Calculated properties

K5PdO2I (space group No. 123), neutral O vacancy, 36-atom cell by HSE -> calculated widest gap near the Fermi level 0.904 eV, calculated gap between filled and empty levels 0.476 eV
Ge3N4 (space group No. 141) by HSE -> calculated widest gap near the Fermi level 3.455 eV, calculated gap between filled and empty levels 3.455 eV
LiAg3I4 (space group No. 121) by optPBE-vdW -> calculated widest gap near the Fermi level 1.916 eV, calculated gap between filled and empty levels 1.916 eV
CdSnGeO5 (space group No. 15), neutral Sn vacancy, 32-atom cell by HSE (remark: doubtful) -> calculated widest gap near the Fermi level 1.488 eV